Computed values

[transition-state theory on rev-vdW-DF2//r2SCAN+rVV10] a-SiO2 with a surface OH coverage of 4.1 per nm², reaction O-H* + AlCl3 → O-AlCl2* + HCl at a full inhibitor layer of (dimethylamino)trimethylsilane (bound by SiMe3(NMe2) + H* → SiC3H9* + C2H7N; 2.8 per nm²), less one molecule per cell,, supercell area 1.45 nm², p_gas = 10 Pa (remark: not checked against measurements; one patch of a glass that a learned potential made; the slab has a lower form; with estimated vibrations): log10 of net reaction events per site per second at 150 °C, disregarding competing reactions = 4.3, log10 of net reaction events per site per second at 250 °C, disregarding competing reactions = 4.3, log10 of net reaction events per site per second at 350 °C, disregarding competing reactions = 4.1